First-principles data

Formula, Space group, Case, Functional, Result
double perovskite Ba2MnMoO6, Fm-3m, "(100)-oriented surface, O-terminated, with 2 Ba beneath and, on the other side, MnMoO4-terminated, with O beneath", r²SCAN+U, mean surface energy 1.09 J/m²; filled surface states above valence top 0.64 eV; mean tensile surface stress averaged over directions 1.7 N/m
HoIr2, Fd-3m, "(111) surface, ending in half a plane of Ho over Ir and, on the other side, ending in half a plane of Ho over 3 Ir", r²SCAN, mean surface energy 2.23 J/m²; mean tensile surface stress averaged over directions 2.7 N/m
BaY2PtO5, P4/mbm, "(001)-oriented surface, terminated by half a plane of O, with Y2O beneath and, on the other side, terminated by half a plane of O, with BaPt beneath", r²SCAN, mean surface energy 1.48 J/m²; empty surface states below conduction bottom 1.80 eV; mean tensile surface stress averaged over directions 0.0 N/m
PrRh2Ge2, I4/mmm, "(101)-oriented surface, Pr-terminated, with Rh beneath and, on the other side, Rh-terminated, with Ge beneath", r²SCAN, mean surface energy 1.61 J/m²; mean tensile surface stress averaged over directions 1.1 N/m
ordered Sc0.125Ga0.875N, Cm, "(021)-oriented surface, Ga4N4-terminated, with ScGa3N4 beneath and, on the other side, ScGa3N4-terminated, with Ga4N4 beneath", r²SCAN, mean surface energy 1.70 J/m²; filled surface states above valence top 0.26 eV; empty surface states below conduction bottom 0.22 eV; mean tensile surface stress averaged over directions -0.7 N/m
SrAu2InAl, P4/nmm, "(001) surface, ending in half a plane of Au over Sr and, on the other side, ending in half a plane of Au over 2 In", r²SCAN, mean surface energy 0.99 J/m²; mean tensile surface stress averaged over directions -0.2 N/m
stannite Cu2ZnSnSe4, -, "(101)-oriented surface, terminated by half a plane of Zn, with Se beneath", r²SCAN, mean surface energy 0.51 J/m²; mean tensile surface stress averaged over directions -0.2 N/m
HfZr2NiRh2Al3, Amm2, "(131) surface, ending in NiAl over Zr and, on the other side, ending in 2 Rh over HfZr", r²SCAN, mean surface energy 1.88 J/m²; mean tensile surface stress averaged over directions 1.8 N/m
La7GdO12, I2_12_12_1, "(101)-oriented surface, LaO2-terminated, with La3O3 beneath and, on the other side, La-terminated, with LaGdO6 beneath", r²SCAN, mean surface energy 0.95 J/m²; filled surface states above valence top 0.31 eV; empty surface states below conduction bottom 0.43 eV; mean tensile surface stress averaged over directions 0.2 N/m
LaYPt2Ga2, P-3m1, "(0001)-oriented surface, PtGa-terminated, with Y beneath and, on the other side, La-terminated, with PtGa beneath", r²SCAN, mean surface energy 1.16 J/m²; mean tensile surface stress averaged over directions 1.0 N/m
Ag2CuGeS4, I-4, "(001)-oriented surface, terminated by Ag (out of AgCu), with 2 S beneath and, on the other side, terminated by Cu (out of AgCu), with 2 S beneath", r²SCAN, mean surface energy 0.41 J/m²; mean tensile surface stress averaged over directions -0.2 N/m
12R-Cs2NaCrF6, -, "(0001)-oriented surface, terminated by half a plane of Na, with Cs beneath and, on the other side, terminated by half a plane of Na, with CsF3 beneath", r²SCAN+U, mean surface energy 0.47 J/m²; filled surface states above valence top 0.48 eV; mean tensile surface stress averaged over directions 0.0 N/m
LaZnGa, P63/mmc, "(0001) surface, ending in La over ZnGa and, on the other side, ending in ZnGa over La", r²SCAN, mean surface energy 1.16 J/m²; mean tensile surface stress averaged over directions 0.7 N/m
Ba4Zr3TiO12, P4/mmm, "(101)-oriented surface, terminated by half a plane of BaO, with ZrO2 and BaO beneath and, on the other side, terminated by half a plane of BaO, with ZrO2, BaO and TiO2 beneath", r²SCAN, mean surface energy 1.19 J/m²; mean tensile surface stress averaged over directions 0.7 N/m
Mg2ZnIn, P4/mmm, "(001)-oriented surface, Mg-terminated, with Zn beneath and, on the other side, In-terminated, with Mg beneath", r²SCAN, mean surface energy 0.69 J/m²; mean tensile surface stress averaged over directions 0.4 N/m
LaCoGe3, I4mm, "(101)-oriented surface, terminated by half a plane of La, with Ge beneath", r²SCAN, mean surface energy 1.21 J/m²; mean tensile surface stress averaged over directions 1.9 N/m
RbMg4Mn6O15, Im-3m, "(310)-oriented surface, O-terminated, with 2 Mg (out of Mg2Mn2O2), O, Mn (out of Mn2O2) and 2 O beneath and, on the other side, terminated by MnO2 (out of Mn2O2), with Mn2O2 (out of Mg2Mn2O2) and Mn2O2 beneath", r²SCAN, mean surface energy 1.17 J/m²; mean tensile surface stress averaged over directions 1.7 N/m
Ag3TiSe4, P-43m, "(100)-oriented surface, Ag-terminated, with 2 Se beneath and, on the other side, terminated by 2 Se, with Ag2Ti beneath", r²SCAN+rVV10, mean surface energy 0.42 J/m²; mean tensile surface stress averaged over directions 0.1 N/m
CaZnGe, P-6m2, "(10-10)-oriented surface, terminated by 3 Ca, with ZnGe2 beneath and, on the other side, Zn2Ge-terminated, with ZnGe2 beneath", r²SCAN, mean surface energy 1.21 J/m²; mean tensile surface stress averaged over directions 1.4 N/m
CuIn3As2Se2, P-4m2, "(101)-oriented surface, As-terminated, with In and As beneath and, on the other side, Cu-terminated, with Se beneath", r²SCAN+rVV10, mean surface energy 0.81 J/m²; mean tensile surface stress averaged over directions 0.5 N/m
sigma-phase Nb2Al, -, "(001)-oriented surface, terminated by 4 Nb, with Nb6Al5 beneath and, on the other side, Nb6Al5-terminated, with 4 Nb beneath", r²SCAN, mean surface energy 2.35 J/m²; mean tensile surface stress averaged over directions 2.4 N/m
Cu2MgGeTe4, I-42m, "(101)-oriented surface, terminated by half a plane of Mg, with Te beneath", r²SCAN+rVV10, mean surface energy 0.54 J/m²; filled surface states above valence top 0.17 eV; mean tensile surface stress averaged over directions -0.2 N/m
HfTi3N, Pmn21, "(001) surface, ending in half a plane of N over HfTi3", r²SCAN, mean surface energy 2.47 J/m²; mean tensile surface stress averaged over directions 1.1 N/m
Cs2PdI2Br4, I4/mmm, "(101)-oriented surface, Cs-terminated, with 2 Br beneath and, on the other side, I-terminated, with I beneath", r²SCAN+rVV10, mean surface energy 0.22 J/m²; mean tensile surface stress averaged over directions 0.3 N/m
Y6PtSe2S3, C2/m, "(001)-oriented surface, Y-terminated, with S beneath and, on the other side, Se-terminated, with Y beneath", r²SCAN, mean surface energy 1.04 J/m²; mean tensile surface stress averaged over directions 0.0 N/m
PdCu3N, Pm-3m, "(111)-oriented surface, N-terminated, with PdCu3 beneath and, on the other side, PdCu3-terminated, with N beneath", r²SCAN, mean surface energy 1.61 J/m²; mean tensile surface stress averaged over directions 1.5 N/m
LiLa2HO3, Immm, "(011)-oriented surface, LiH-terminated, with O beneath and, on the other side, O-terminated, with La beneath", r²SCAN, mean surface energy 0.88 J/m²; mean tensile surface stress averaged over directions -0.1 N/m
NbBe2, Fd-3m, "(110)-oriented surface, Be-terminated, with NbBe beneath and, on the other side, NbBe-terminated, with Be beneath", r²SCAN, mean surface energy 2.72 J/m²; mean tensile surface stress averaged over directions 2.4 N/m
LaMgPdGe2, I-4m2, "(101) surface, ending in Mg over Ge and, on the other side, ending in La over Pd", r²SCAN, mean surface energy 1.22 J/m²; mean tensile surface stress averaged over directions 0.7 N/m
ordered In1.75Ga0.25O3, C2/c, "(001)-oriented surface, In-terminated, with In2O6 beneath and, on the other side, InO2-terminated, with InGaO2 beneath", r²SCAN, mean surface energy 1.32 J/m²; filled surface states above valence top 0.35 eV; mean tensile surface stress averaged over directions 1.3 N/m
La4Sb3, I-43d, "(100) surface, ending in Sb over 2 La and, on the other side, ending in 2 La over 2 Sb", r²SCAN+rVV10, mean surface energy 1.03 J/m²; mean tensile surface stress averaged over directions 0.3 N/m
SrLaPd4, F-43m, "(110) surface, ending in SrLaPd2 over 2 Pd and, on the other side, ending in 2 Pd over SrLaPd2", r²SCAN, mean surface energy 1.15 J/m²; mean tensile surface stress averaged over directions 1.1 N/m